Calculated properties

Task: estimate the DFT (LDA) result for Sn at the As position (site 2 of 2) in Cs2As3 [Fmmm, #69] (1 in 18) (remark: doubtful: the moment doesn't fit the electron count, so bands are partly filled on this k-mesh).
Answer: total spin moment ms of the cell 0.559 μ_B and maximum local spin moment 0.198 μ_B

Q: What does DFT-HSE06 give for the (010) surface of La4N2SSe2 [C2/m, #12] (8.0 Å film)?
A: The E_vac − E_CBM is 2.30 eV.

Q: What does DFT-r2SCAN give for K3ScF6 [C2/m, #12] (remark: doubtful)?
A: The direction-averaged hole mass mh (harmonic mean) is 7.016 m0.

Task: estimate the DFT-HSE06 result for S substituting for N in Zr2TiMo3N6 [P312] (1 in 18) (remark: doubtful: it includes the strain energy of another functional's geometry).
Answer: ΔE_sub 0.98 eV